1. SnTiBa2O6 (#225), P at the O position, 1-in-24 replacement: r²SCAN net spin magnetisation per cell 1 μ_B, maximum spin magnetic moment on a single atom 0.434 μ_B
2. HfPt3Pd4 (Immm), (100) surface, 9.8 Å film: DFT-LDA average DOS within approximately ±0.2 eV of the Fermi level 0.944 states/eV per atom
3. CuScOS (#129): SevenNet-l3i5+D3(BJ) (machine-learned potential) cell volume per atom 13.3 Å³ per atom
4. PuAl3 (Pm-3m), neutral Al vacancy, 32-atom cell: DFT-LDA average DOS within approximately ±0.4 eV of the Fermi level 1.164 states/eV per atom, net spin magnetisation per cell 0.000 μ_B, maximum spin magnetic moment on a single atom 4.795 μ_B
5. ZrPt2Se5Te (Cm): r²SCAN+D3(BJ) cell volume per atom 24.2 Å³ per atom
6. (110)-oriented RuCrNbTa surface (#99), film 4.4 angstroms in thickness: MS-PBEl (remark: doubtful: it includes the strain energy of another functional's geometry) specific surface energy 2.73 J/m²
7. CuAuMg4 (#97), Ag at the Cu position, 1-in-4 replacement: v2-sregTM average DOS within approximately ±0.4 eV of the Fermi level 0.356 states/eV per atom
8. (11-20)-oriented VTiN surface (#156), film 8.7 angstroms in thickness: optB86b-vdW (remark: doubtful: it includes the strain energy of another functional's geometry) specific surface energy 3.11 J/m²
9. Sn3VS6Se2 (#10), Pb at the Sn position (site 2 of 3), 1-in-6 replacement: PBEsol+DMFT maximum dynamically screened moment of a d shell in the paramagnetic state 0.813 μ_B, largest instantaneous d-shell magnetic moment 1.903 μ_B
10. In5Zr2Mg (#55), Cd at the In position (site 2 of 3), 1-in-20 replacement: GGA-PBEsol average DOS within approximately ±0.4 eV of the Fermi level 0.385 states/eV per atom
11. AlAg7Au3 (#143), neutral Au vacancy defect, relative to the pure elements, supercell of 33 atoms: GGA-PBEsol defect formation energy 1.12 eV
12. chalcopyrite silver aluminum telluride, Ru at the Ag position, 10% Ru-doped: WC net spin magnetisation per cell 3 μ_B, maximum spin magnetic moment on a single atom 1.746 μ_B
13. Cs4KCuO2Se (P4/mmm), neutral Cu-on-Se antisite, 36-atom cell: DD-r²SCANH (remark: doubtful: the step to a band edge, which was taken from another method's bands, may not hold here) calculated largest spacing between adjacent energy levels near the Fermi level 1.839 eV
14. Hf2SiAsTe2 (#115), atomically thin sheet, 2-layer slab: r²SCAN average DOS within approximately ±0.2 eV of the Fermi level 0.206 states/eV per atom
15. Na2Li2HfO4 (C2/m), (001) surface, 6.1 Å film: vdW-DF2 calculated minimum direct band gap 3.305 eV
16. GaZnBa (#62): r²SCAN+D4 average DOS within approximately ±0.4 eV of the Fermi level 0.630 states/eV per atom
17. CrHf2N3 (#164), Mn at the Cr position, 1-in-8 replacement: HSE net spin magnetisation per cell 20.12 μ_B, maximum spin magnetic moment on a single atom 4.198 μ_B
18. Cu2Ca2PAs (#187): r²SCAN cell volume per atom 19.1 Å³ per atom
19. A15 niobium-germanium, As at the Nb position, 1-in-24 replacement: GGA-PBEsol average DOS within approximately ±0.4 eV of the Fermi level 0.863 states/eV per atom
20. titanium dibromide (#12), atomically thin sheet, 3-layer slab: rVV10 cleaving energy 0.34 J/m²
21. (100)-oriented Cr2Sc2CSi2 surface (#12), film 4.2 angstroms in thickness: HSE calculated band-gap energy 0.00 eV
22. Ba5Sb2O2 (#12): PBEsol+D3 m_e* 0.59 m0
23. (100)-oriented SnCuAg surface (#139), film 8.2 angstroms in thickness: r²SCAN calculated band-gap energy 0.00 eV
24. Zr3O, (11-20) film, about 11 Å thick, with Sn for the outermost Zr: HSE WF 4.72 eV